Crystal  Space group  Case  Method  Remark  Result
Si3N4 on the polar faces of Al0.25Ga0.75N  -  Ga atom (bonded to 1 H at 1.92 Å and 4 N at 1.96 to 2.02 Å; bonded to the added H; 5.8 Å into the Al0.25Ga0.75N from the interface at the metal face (0001) of Al0.25Ga0.75N) at interstitial H (charge -1; 5.1 Å into the Al0.25Ga0.75N from the interface at the metal face (0001) of Al0.25Ga0.75N) in a stack  r2SCAN ΔSCF on HSE06 geometries  atoms' shifts narrowly missed their lab check; one small model of the interface  core-level Ga 2p binding-energy shift (relative to the mean line inside the Al0.25Ga0.75N without the defect) -0.67 eV
cobalt interstitial in amorphous GeO<sub>2</sub>  -  Fermi energy at midgap  DD-PBE0 on r2SCAN geometries  not checked against measurements; a learned potential made the glass  most stable charge state 2 e
monoclinic zirconium(IV) oxide  P2<sub>1</sub>/c  tantalum incorporated on the zirconium sublattice (TaZr), charge 0, spin 1/2, about C1 symmetry, nucleus: Zr with 7 O at 2.05 to 2.28 Å, 3.44 Å from the atom with the most spin  PBEsol on HSE06 geometries  not checked against measurements  quadrupole coupling eQVzz/h of ⁹¹Zr -21.8 MHz
Pmc2₁ MgZnO<sub>2</sub> with an Ge-for-Mg substitution level of 3.12% (6.6×10²⁰ cm⁻³)  -  neutral dopants arranged periodically in an ordered alloy, fixed undoped r2SCAN cell, without spin-orbit interaction  r²SCAN  not checked against measurements  shift on doping of the lowest level into which the valence band edge splits -0.195 eV; spectral weight of the lowest level into which the valence band edge splits 12 %; shift on doping of the second-lowest level into which the valence band edge splits 0.000 eV; spectral weight of the second-lowest level into which the valence band edge splits 69 %; shift on doping of the third-lowest level into which the valence band edge splits 0.263 eV; spectral weight of the third-lowest level into which the valence band edge splits 10 %
Y_Hf near the a-HfO<sub>2</sub>/a-InGaZn<sub>4</sub>O<sub>7</sub> interface  -  0.7 Å deep in the a-HfO<sub>2</sub> layer measured from interface 1, bonded to 5 O  HISS  one site in one model; shallow levels aren't counted  stable charge with the Fermi level at the VBM of amorphous InGaZn4O7 1 e; stable charge with the Fermi level at the CBM of amorphous InGaZn4O7 -1 e
amorphous In-Zn oxide (In:Zn = 5:1)  -  In atom (bonded to 5 O; to 6 O without the defect; 2.36 Å from the defect) at an O vacancy holding two H (charge 0; as two H on metals; the missing O was bonded to 3 In; nearest metals In at 1.8 Å, In at 2.3 Å, In at 2.4 Å, In at 3.1 Å and In at 3.3 Å)  HSE06 on r2SCAN geometries  such values missed their lab check, which had only other elements; a learned potential made the glass  quadrupole coupling C_Q of ¹¹⁵In 100 MHz
S substituting for Si at the coincidence interface of tetragonal MoSi<sub>2</sub>(110) with N-terminated WC-type TaN(0001)  -  Γ = 1/0.71 atoms/nm², 4:9 interface supercell, twisted by 0.1°, TaN lattice strained 2.8% and 2.5%  r²SCAN  not checked against measurements; an idealized interface, with no sites tried inside the TaN; the fracture surfaces are metastable  free-surface segregation energy from a substitutional site in bulk MoSi2 (negative if bound) (solute on the MoSi2 fracture surface) -4.42 eV
beta-gallium sesquioxide  C2/m  iron-indium pair (FeGa–InGa), charge +1, spin 2, on the Ga site with 6 O at a mean 2.00 Å and the Ga site with 6 O at a mean 2.00 Å, about C1 symmetry, nucleus: Ga with 4 O at 1.82 to 1.89 Å, 3.39 Å from the atom with the most spin  PBEsol on HSE06 geometries  the ground state is unsure; the isotropic part lacks core polarization  isotropic ⁶⁹Ga hyperfine coupling a 7.55 MHz; axial ⁶⁹Ga hyperfine coupling b (A∥ = a + 2b) 1.16 MHz
the reaction ScBr2* + H* → ScBr* + HBr* on Sc/Si-terminated ScSi(010) (axes c < a < b)  -  -  harmonic transition-state theory on optB88-vdW//rev-vdW-DF2  the same calculation in rev-vdW-DF2 missed its lab check on barriers; no saddle, and the path may rise further  log10 of the forward rate constant in s⁻¹ (200 °C, per site at unit coverages) -22.7; log10 of the forward rate constant in s⁻¹ (300 °C, per site at unit coverages) -16.2; log10 of the forward rate constant in s⁻¹ (400 °C, per site at unit coverages) -11.7
OH-terminated α-cristobalite SiO<sub>2</sub>(101) with 4.9 single Si-OH groups per nm²  -  band of the O-H stretch of hydrogen-bonded OH bonded to Al and Si (one mode per cell) at the reacting site after the step O-SiMe3* + AlMe3 → O-AlMe2* + SiMe4 (earlier: SiMe3(NMe2) binds at O-H and loses NMe2 as HNMe2), 1.6 nm² per periodic cell  rev-vdW-DF2  the product may have lower forms  mean length of the stretching bonds 0.991 Å
amorphous 1:3:6 indium-gallium-zinc oxide  -  O atom (bonded to 1 Ga and 2 Zn at 1.83 to 1.99 Å), melt-quench model no. 8, without defects  r2SCAN with semicore states  such values missed their lab check; a learned potential made the glass  quadrupole coupling C_Q of ¹⁷O 4.07 MHz
cubic yttrium sesquioxide  -  silicon-silicon pair (SiY–SiY), charge +1, spin 1/2, on the Y site with 6 O at a mean 2.28 Å and the Y site with 6 O at a mean 2.28 Å, about C1 symmetry, nucleus: Y with 6 O at 2.17 to 2.56 Å, with the most spin  HSE06  this charge is never the stable one  net spin on the atom (in its Voronoi cell) 0.280 electrons; net s spin on the atom (in its PAW sphere) 0.024 electrons; net p spin on the atom (in its PAW sphere) 0.032 electrons; net d spin on the atom (in its PAW sphere) 0.141 electrons; net f spin on the atom (in its PAW sphere) 0.002 electrons
O-covered RuAl(110) at a coverage of 4.0 O atoms/nm², starting from the clean surface  -  removal of one surface atom as AlO(g), 1.00 nm² slab cell  RPBE//r2SCAN+rVV10  not checked against measurements; a rebuilt layer, which a real surface needn't reach; an upper bound; r2SCAN+rVV10's magnetism here may be an artefact  removal energy (at the easiest site found, with any ligands taken from the surface) 7.01 eV
wurtzite gallium mononitride  -  interstitial iron diffusion, path: the lowest for long-range travel within one plane, charge +1  HSE06  a rival form or path lies close; the supercell may bias an open shell's anisotropy; a loosely converged saddle; not checked against measurements  lowest principal value of the saddle's elastic dipole less the ground state's orientation average (positive if it expands the crystal) -3.0 eV; middle principal value of the saddle's elastic dipole less the ground state's orientation average (positive if it expands the crystal) 2.4 eV; highest principal value of the saddle's elastic dipole less the ground state's orientation average (positive if it expands the crystal) 8.6 eV
hydrogen-terminated diamond(111) with one H per top C atom  -  surface C atom (bonded to 3 C, and to Hf of the adsorbate; 0.1 Å above the adsorbate-free surface's top heavy atom) beside the adsorbed product of the step C-H* + HfCl4 → C-HfCl3* + HCl, surface coverage 1.14 nm⁻²  r2SCAN ΔSCF on r2SCAN+rVV10 geometries  its lab check passed, but had no case like this; the product may have lower forms  core-level C 1s binding energy (from the vacuum level of the adsorbate-free surface, calibrated to one measured line) 287.39 eV; core-level C 1s binding-energy shift (relative to the substrate's own line) -0.81 eV; initial-state part of the C 1s shift (relative to the substrate's own line) -0.55 eV; final-state (screening) part of the C 1s shift (relative to the substrate's own line) -0.26 eV
Na<sub>2</sub>Si<sub>2</sub>O<sub>5</sub> in non-crystalline form  -  one H2 molecule, at one cell's bottleneck, in a ring of 2 Na, 3 Si and 5 O atoms, centred 2 Å from the nearest atom of the undisturbed glass, closest contact H to O 2.15 Å  rev-vdW-DF2 on r2SCAN+rVV10 geometries  not checked against measurements; a learned potential made the glass; a lower path may be missing  barrier to permeation (highest point of the easiest path through the glass, relative to the free gas) 0.84 eV; barrier to diffusion (highest point of the easiest path through the glass, relative to the lowest site) 0.99 eV